DFT results

r2SCAN+D3(BJ) predicts that InAsSb2Se2Te4 (Pm, No. 6) has a mean distance from the As site to its 5 nearest neighbours of 2.809 Å.